Calculated properties

## Sr3AsN [Pnma], (121) surface, ending in Sr (out of 4 Sr) over 3 Sr (out of 4 Sr) and Sr, from the bulk band edges
HSE results
electron affinity: 0.2 eV

## β-Al2Ca3N4, C_{N} defect, 8f site, fractional coordinates 0.12, 0.32, 0.02
r2SCAN with HSE06 band edges results
transition level above valence band (0/-1): 1.49 eV
transition level below conduction band (0/-1): 2.26 eV

## polar orthorhombic HfO2 [Pca2_1], W_{Hf} defect
PBE0 results
transition level above valence band (+2/+1): 3.38 eV
transition level above valence band (+1/0): 3.82 eV
transition level above valence band (0/-1): 5.25 eV
transition level above valence band (-1/-3): 5.57 eV

## (100)-oriented GaTiCo2 surface [Fm-3m], a half-occupied layer of Co termination above TiGa
r²SCAN results
work function: 4.2 eV

## SrY2O4 [Pnma], Y on Sr's site, in the growth that favours it most
r2SCAN with HSE06 band edges results
remark: further charges may be stable
formation energy with Fermi level in mid gap: -0.71 eV

## (101)-oriented CsTaP2O8 surface [C2/m], O termination above O and 2 O
r²SCAN results
filled surface states above valence top: 1.06 eV
tensile surface stress averaged over directions: 1.0 N/m

## CaSr4O5 [I4/m], Li_{Sr} defect
r2SCAN with HSE06 band edges results
remark: further charges may be stable
transition level above valence band (0/-1): 0.99 eV
transition level below conduction band (0/-1): 3.89 eV

## RuBaGe [P4/nmm]
r2SCAN+rVV10 results
layer thickness between outermost nuclei: 4.96 Å
layer strain when freed: -0.9 %
layer spacing in the crystal: 7.76 Å
shortest contact between layers: 4.22 Å

## Li4SrP2 [R-3m], O on P's site, in the growth that favours it most
r2SCAN with HSE06 band edges results
formation energy with Fermi level in mid gap: 1.18 eV

## HfS2 [R-3m], P_{S} defect, 6c site (0, 0, 0.38), most favorable growth conditions for this defect
r2SCAN+rVV10 with HSE06 band edges results
formation energy with Fermi level in mid gap: 1.68 eV

## (011)-oriented CoYC2 surface [Amm2], a half-occupied layer of Y termination above C
r²SCAN results
work function: 2.4 eV

## (01-12)-oriented VBi6O12 surface [R-3], O termination above Bi and O
r²SCAN results
outer atoms move out from slab middle (O): -0.12 Å

## SrNi4Sn2 [I4/mcm], Ni and Sn on each other's sites, charge: 0
r²SCAN results
energy to exchange two nearby atoms: 1.78 eV

## ZnNi3La3 [Cmcm], Cu at infinite dilution
r²SCAN results
remark: it replaces Ni; with a chemical potential of -0.4 eV for the replaced atom
heat of solution from its element: -0.16 eV

## Sr2BN2F [Pnma], v_{F}^{0} defect, F-rich growth conditions
r²SCAN results
unrelaxed formation energy: 6.82 eV
change of net moment: 1 μB

## Cr3Nb5Se20 [Pm]
r2SCAN+rVV10 results
layer thickness between outermost nuclei: 7.96 Å
layer spacing in the crystal: 8.34 Å
shortest contact between layers: 3.00 Å

## (101)-oriented Ni2SrAs2 surface [I4/mmm], As termination above Ni
r²SCAN results
surface energy: 0.8 J/m2

## C6H3Li2N3O7 [P21], (10-1) surface, ending in H (out of LiH) over H (out of NH), CO (out of LiCO2N), CH, half a plane of O, LiON (out of LiCO2N), C, O, N (out of NH), CON, Li (out of LiH) and O, from the bulk band edges
HSE results
ionization energy: 7.6 eV

## B2 RhMg, v_{Rh}^{0} defect, Rh-rich growth conditions
r²SCAN results
defect formation energy: 1.2 eV

## Al2CuAgTe4 [I-4], Al_{Cu} defect, in the growth regime where the defect forms most readily
r2SCAN+rVV10 with HSE06 band edges results
formation energy with Fermi level in mid gap: 1.81 eV

## (110)-oriented ScGd3O surface [Pm-3m], a half-occupied layer of GdScO termination above 2 Gd
r²SCAN results
moment within spheres of topmost atoms (Sc): 0.53 μB
moment within spheres of topmost atoms (Gd): 7.00 μB

## Ba2SrWO6 [R-3], N on O's site
r2SCAN with HSE06 band edges results
transition level above valence band (+3/+2): 0.82 eV
transition level below conduction band (+3/+2): 3.62 eV
transition level above valence band (+2/+1): 1.82 eV
transition level below conduction band (+2/+1): 2.62 eV
transition level above valence band (+1/-1): 2.07 eV
transition level below conduction band (+1/-1): 2.37 eV

## Ga4SbAs3 [P-43m], (210) surface, ending in half a plane of Ga over SbAs and, on the other side, ending in half a plane of Ga over Ga and 2 As
r2SCAN+rVV10 results
mean surface energy: 1.05 J/m²
mean tensile surface stress averaged over directions: 1.4 N/m

## AlHg2AgTe4 [I-42m], v_{Al} defect
r2SCAN+rVV10 with HSE06 band edges results
unpaired electrons (charge +1): 0.00
unpaired electrons (charge 0): 1
unpaired electrons (charge -1): 0.00
unpaired electrons (charge -2): 1
unpaired electrons (charge -3): 0.00